Simulation summary

GGA-PBE run on Ga5AlN6 in P3m1, C substituting for N (site 6 of 6), 1 in 18 finished: cell length a = 3.205 Å, c = 15.71 Å, avg. dopant–NN distance (4 neighbors) = 1.973 Å, relative variation of the volume per atom = 0.619 %